Computed values

Task: estimate the HISS result for F occupying the oxygen site in a-InGaZnO4 cooled from the melt at 3 K/ps (O site with bonds of 1.90 Å to Ga, 1.92 and 2.01 Å to Zn and 2.30 Å to In before substitution) (remark: a learned potential made the glass; not checked against measurements; one site in one model).
Answer: reaction energy of filling the O vacancy (negative if favourable) (from ½F2, charge 0 when empty and +1 when filled, Fermi level at the conduction band minimum) -4.13 eV and reaction energy of filling the O vacancy (negative if favourable) (from ½F2, charge +2 when empty and +1 when filled, Fermi level at the conduction band minimum) -4.46 eV

Task: estimate the HSE06 (relaxed in HSE06) result for O-site F in amorphous Ga-Zn mixed oxide ([Ga]:[Zn] = 1:1) (at an O site with original bond lengths of 1.84 and 1.86 Å (Ga–O) and 1.94 Å (Zn–O)) (remark: a learned potential made the glass; not checked against measurements; one site in one model).
Answer: reaction energy of filling the O vacancy (negative if favourable) (from ½F2, charge 0 when empty and +1 when filled, Fermi level at the conduction band minimum) -3.35 eV and reaction energy of filling the O vacancy (negative if favourable) (from ½F2, charge +2 when empty and +1 when filled, Fermi level at the conduction band minimum) -4.53 eV

Q: What does HISS give for the nitrogen-on-oxygen substitutional defect in amorphous indium-gallium-zinc oxide (In:Ga:Zn molar ratio of 3:1:1) (O site with Ga–O = 2.00 Å and In–O = 2.19, 2.32, 2.34 Å before defect formation) (remark: a learned potential made the glass; not checked against measurements, and a related check on crystals missed; one site in one model)?
A: The reaction energy of filling the O vacancy (negative if favourable) (from ½N2, charge 0 when empty and -1 when filled, Fermi level at the conduction band minimum) is -0.82 eV and the reaction energy of filling the O vacancy (negative if favourable) (from ½N2, charge +2 when empty and -1 when filled, Fermi level at the conduction band minimum) is -0.60 eV.

Task: estimate the r2SCAN meta-GGA result for O-site N in amorphous In-Zn mixed oxide ([In]:[Zn] = 1:5) (in place of an O atom that was bonded to two Zn (1.98, 2.01 Å) and two In (2.16, 2.23 Å)) (remark: a learned potential made the glass; not checked against measurements, and a related check on crystals missed; one site in one model).
Answer: reaction energy of filling the O vacancy (negative if favourable) (from ½N2, charge 0 when empty and -1 when filled, Fermi level at the conduction band minimum) 0.31 eV and reaction energy of filling the O vacancy (negative if favourable) (from ½N2, charge +2 when empty and -1 when filled, Fermi level at the conduction band minimum) 0.72 eV

Task: estimate the HSE06 (relaxed in HSE06) result for the chlorine-on-oxygen substitutional defect in amorphous indium-gallium-zinc oxide (In:Ga:Zn molar ratio of 5:1:6) (O site originally coordinated by Ga (1.82 Å) and two In (2.13 and 2.19 Å)) (remark: a learned potential made the glass; not checked against measurements; one site in one model).
Answer: reaction energy of filling the O vacancy (negative if favourable) (from ½Cl2, charge 0 when empty and +1 when filled, Fermi level at the conduction band minimum) -2.00 eV and reaction energy of filling the O vacancy (negative if favourable) (from ½Cl2, charge +2 when empty and +1 when filled, Fermi level at the conduction band minimum) -1.14 eV

Task: estimate the DD-PBE0 result for the chlorine-on-oxygen substitutional defect in amorphous indium-gallium-zinc oxide (In:Ga:Zn molar ratio of 4:2:3) (at an O site with original In–O bond lengths of 2.07, 2.10 and 2.17 Å) (remark: a learned potential made the glass; not checked against measurements; one site in one model).
Answer: reaction energy of filling the O vacancy (negative if favourable) (from ½Cl2, charge 0 when empty and +1 when filled, Fermi level at the conduction band minimum) -1.37 eV and reaction energy of filling the O vacancy (negative if favourable) (from ½Cl2, charge +2 when empty and +1 when filled, Fermi level at the conduction band minimum) -1.91 eV

Task: estimate the r2SCAN meta-GGA result for the fluorine-on-oxygen substitutional defect in amorphous indium-gallium-zinc oxide (In:Ga:Zn molar ratio of 1:1:2) (O site, original bond lengths In–O 2.04 Å, Zn–O 2.07 Å, Zn–O 2.10 Å, In–O 2.17 Å) (remark: a learned potential made the glass; not checked against measurements; one site in one model).
Answer: reaction energy of filling the O vacancy (negative if favourable) (from ½F2, charge 0 when empty and +1 when filled, Fermi level at the conduction band minimum) -3.87 eV and reaction energy of filling the O vacancy (negative if favourable) (from ½F2, charge +2 when empty and +1 when filled, Fermi level at the conduction band minimum) -4.64 eV

Q: What does HSE06 hybrid DFT give for the fluorine-on-oxygen substitutional defect in amorphous indium-gallium-zinc oxide (In:Ga:Zn molar ratio of 2:1:3) (O site with Ga–O = 1.87 Å and Zn–O = 1.97, 2.02, 2.20 Å before defect formation) (remark: a learned potential made the glass; not checked against measurements; one site in one model)?
A: The reaction energy of filling the O vacancy (negative if favourable) (from ½F2, charge 0 when empty and +1 when filled, Fermi level at the conduction band minimum) is -5.04 eV and the reaction energy of filling the O vacancy (negative if favourable) (from ½F2, charge +2 when empty and +1 when filled, Fermi level at the conduction band minimum) is -4.16 eV.

Q: What does HSE06 hybrid DFT give for O-site N in amorphous Ga-Zn mixed oxide ([Ga]:[Zn] = 1:2) (at an O position whose bonds to Zn were 1.90, 1.92, 1.95 and 2.04 Å long before the defect was created) (remark: a learned potential made the glass; not checked against measurements, and a related check on crystals missed; one site in one model)?
A: The reaction energy of filling the O vacancy (negative if favourable) (from ½N2, charge 0 when empty and -1 when filled, Fermi level at the conduction band minimum) is 0.43 eV and the reaction energy of filling the O vacancy (negative if favourable) (from ½N2, charge +2 when empty and -1 when filled, Fermi level at the conduction band minimum) is -0.36 eV.

Task: estimate the HISS result for Cl on O's site in amorphous In-Zn oxide (In:Zn = 1:3) (at an O site originally bonded to In at 2.08 Å, In at 2.11 Å, Zn at 2.15 Å, In at 2.35 Å) (remark: a learned potential made the glass; not checked against measurements; one site in one model).
Answer: reaction energy of filling the O vacancy (negative if favourable) (from ½Cl2, charge 0 when empty and +1 when filled, Fermi level at the conduction band minimum) -1.30 eV and reaction energy of filling the O vacancy (negative if favourable) (from ½Cl2, charge +2 when empty and +1 when filled, Fermi level at the conduction band minimum) -1.40 eV

Q: What does HSE06 (relaxed in HSE06) give for F on O's site in amorphous In-Ga-Zn oxide (In:Ga:Zn = 4:1:1) (at an O site originally bonded to Zn at 1.96 Å, In at 2.09 Å, In at 2.14 Å, In at 2.20 Å) (remark: a learned potential made the glass; not checked against measurements; one site in one model)?
A: The reaction energy of filling the O vacancy (negative if favourable) (from ½F2, charge 0 when empty and +1 when filled, Fermi level at the conduction band minimum) is -4.64 eV and the reaction energy of filling the O vacancy (negative if favourable) (from ½F2, charge +2 when empty and +1 when filled, Fermi level at the conduction band minimum) is -4.05 eV.

Q: What does HISS give for O-site Cl in amorphous In-Ga mixed oxide ([In]:[Ga] = 1:5) (at an O site with original bond lengths of 1.85 and 1.86 Å (Ga–O) and 2.18 Å (In–O)) (remark: a learned potential made the glass; not checked against measurements; one site in one model)?
A: The reaction energy of filling the O vacancy (negative if favourable) (from ½Cl2, charge 0 when empty and +1 when filled, Fermi level at the conduction band minimum) is -1.15 eV and the reaction energy of filling the O vacancy (negative if favourable) (from ½Cl2, charge +2 when empty and +1 when filled, Fermi level at the conduction band minimum) is -3.75 eV.

Task: estimate the r2SCAN meta-GGA result for the fluorine-on-oxygen substitutional defect in amorphous indium-gallium-zinc oxide (In:Ga:Zn molar ratio of 10:1:1) (at an O position whose bonds to In were 2.11, 2.18, 2.20 and 2.44 Å long before the defect was created) (remark: a learned potential made the glass; not checked against measurements; one site in one model).
Answer: reaction energy of filling the O vacancy (negative if favourable) (from ½F2, charge 0 when empty and +1 when filled, Fermi level at the conduction band minimum) -5.27 eV and reaction energy of filling the O vacancy (negative if favourable) (from ½F2, charge +2 when empty and +1 when filled, Fermi level at the conduction band minimum) -4.36 eV

Q: What does HISS give for O-site N in amorphous In-Ga mixed oxide ([In]:[Ga] = 2:1) (at an O site with original bond lengths of 1.92 and 1.94 Å (Ga–O) and 2.06 Å (In–O)) (remark: a learned potential made the glass; not checked against measurements, and a related check on crystals missed; one site in one model)?
A: The reaction energy of filling the O vacancy (negative if favourable) (from ½N2, charge 0 when empty and -1 when filled, Fermi level at the conduction band minimum) is 0.75 eV and the reaction energy of filling the O vacancy (negative if favourable) (from ½N2, charge +2 when empty and -1 when filled, Fermi level at the conduction band minimum) is 0.92 eV.

Q: What does HSE06 (relaxed in HSE06) give for F on O's site in amorphous In-Ga-Zn oxide (In:Ga:Zn = 3:2:1) (at an O site originally bonded to Ga at 1.97 Å, In at 2.12 Å, In at 2.19 Å, In at 2.22 Å) (remark: a learned potential made the glass; not checked against measurements; one site in one model)?
A: The reaction energy of filling the O vacancy (negative if favourable) (from ½F2, charge 0 when empty and +1 when filled, Fermi level at the conduction band minimum) is -4.72 eV and the reaction energy of filling the O vacancy (negative if favourable) (from ½F2, charge +2 when empty and +1 when filled, Fermi level at the conduction band minimum) is -4.67 eV.

Q: What does r2SCAN meta-GGA give for the chlorine-on-oxygen substitutional defect in amorphous indium-gallium-zinc oxide (In:Ga:Zn molar ratio of 1:1:4) (at an O site with original bond lengths of 1.85 and 1.85 Å (Ga–O) and 1.92 Å (Zn–O)) (remark: a learned potential made the glass; not checked against measurements; one site in one model)?
A: The reaction energy of filling the O vacancy (negative if favourable) (from ½Cl2, charge 0 when empty and +1 when filled, Fermi level at the conduction band minimum) is -2.10 eV and the reaction energy of filling the O vacancy (negative if favourable) (from ½Cl2, charge +2 when empty and +1 when filled, Fermi level at the conduction band minimum) is -2.01 eV.

Task: estimate the HISS result for N on O's site in amorphous In-Ga-Zn oxide (In:Ga:Zn = 2:3:1) (at an O site originally bonded to Ga at 1.83 Å, Ga at 1.87 Å, In at 2.16 Å) (remark: a learned potential made the glass; not checked against measurements, and a related check on crystals missed; one site in one model).
Answer: reaction energy of filling the O vacancy (negative if favourable) (from ½N2, charge 0 when empty and -1 when filled, Fermi level at the conduction band minimum) -0.87 eV and reaction energy of filling the O vacancy (negative if favourable) (from ½N2, charge +2 when empty and -1 when filled, Fermi level at the conduction band minimum) -1.47 eV

Q: What does r2SCAN meta-GGA give for O-site Cl in amorphous In-Zn mixed oxide ([In]:[Zn] = 1:2) (in place of an O atom that was bonded to two Zn (1.95, 2.03 Å) and two In (2.12, 2.51 Å)) (remark: a learned potential made the glass; not checked against measurements; one site in one model)?
A: The reaction energy of filling the O vacancy (negative if favourable) (from ½Cl2, charge 0 when empty and +1 when filled, Fermi level at the conduction band minimum) is -2.89 eV and the reaction energy of filling the O vacancy (negative if favourable) (from ½Cl2, charge +2 when empty and +1 when filled, Fermi level at the conduction band minimum) is -2.06 eV.

Q: What does r2SCAN meta-GGA give for O-site Cl in amorphous In-Zn mixed oxide ([In]:[Zn] = 1:1) (O site with Zn–O = 1.93 Å and In–O = 2.11, 2.13, 2.62 Å before defect formation) (remark: a learned potential made the glass; not checked against measurements; one site in one model; includes a lasting rearrangement of the glass)?
A: The reaction energy of filling the O vacancy (negative if favourable) (from ½Cl2, charge 0 when empty and +1 when filled, Fermi level at the conduction band minimum) is -2.66 eV and the reaction energy of filling the O vacancy (negative if favourable) (from ½Cl2, charge +2 when empty and +1 when filled, Fermi level at the conduction band minimum) is -2.34 eV.

Q: What does HISS give for O-site N in amorphous Ga-Zn mixed oxide ([Ga]:[Zn] = 2:1) (at an O site with original Ga–O bond lengths of 1.84, 1.86 and 1.89 Å) (remark: a learned potential made the glass; not checked against measurements, and a related check on crystals missed; one site in one model)?
A: The reaction energy of filling the O vacancy (negative if favourable) (from ½N2, charge 0 when empty and -1 when filled, Fermi level at the conduction band minimum) is -1.73 eV and the reaction energy of filling the O vacancy (negative if favourable) (from ½N2, charge +2 when empty and -1 when filled, Fermi level at the conduction band minimum) is -3.58 eV.

Task: estimate the HSE06 (relaxed in HSE06) result for F on O's site in amorphous In-Ga-Zn oxide (In:Ga:Zn = 1:2:1) (at an O site originally bonded to Ga at 1.85 Å, Ga at 1.86 Å, In at 2.22 Å) (remark: a learned potential made the glass; not checked against measurements; one site in one model).
Answer: reaction energy of filling the O vacancy (negative if favourable) (from ½F2, charge 0 when empty and +1 when filled, Fermi level at the conduction band minimum) -4.74 eV and reaction energy of filling the O vacancy (negative if favourable) (from ½F2, charge +2 when empty and +1 when filled, Fermi level at the conduction band minimum) -4.09 eV

Q: What does DD-PBE0 give for N on O's site in amorphous In2O3 (at an O site originally bonded to In at 2.06 Å, In at 2.13 Å, In at 2.21 Å, In at 2.44 Å) (remark: a learned potential made the glass; not checked against measurements, and a related check on crystals missed; one site in one model)?
A: The reaction energy of filling the O vacancy (negative if favourable) (from ½N2, charge 0 when empty and -1 when filled, Fermi level at the conduction band minimum) is 0.88 eV.

Q: What does HSE06 (relaxed in HSE06) give for the nitrogen-on-oxygen substitutional defect in amorphous indium-gallium-zinc oxide (In:Ga:Zn molar ratio of 2:1:2) (O site originally coordinated by Ga (1.90 Å) and two In (2.04 and 2.11 Å)) (remark: a learned potential made the glass; not checked against measurements, and a related check on crystals missed; one site in one model)?
A: The reaction energy of filling the O vacancy (negative if favourable) (from ½N2, charge 0 when empty and -1 when filled, Fermi level at the conduction band minimum) is 0.73 eV and the reaction energy of filling the O vacancy (negative if favourable) (from ½N2, charge +2 when empty and -1 when filled, Fermi level at the conduction band minimum) is 1.00 eV.

Task: estimate the HISS result for the fluorine-on-oxygen substitutional defect in amorphous indium-gallium-zinc oxide (In:Ga:Zn molar ratio of 1:3:6) (O site with Ga–O = 1.93 Å and Zn–O = 1.96, 1.99, 2.05 Å before defect formation) (remark: a learned potential made the glass; not checked against measurements; one site in one model).
Answer: reaction energy of filling the O vacancy (negative if favourable) (from ½F2, charge 0 when empty and +1 when filled, Fermi level at the conduction band minimum) -4.61 eV and reaction energy of filling the O vacancy (negative if favourable) (from ½F2, charge +2 when empty and +1 when filled, Fermi level at the conduction band minimum) -4.99 eV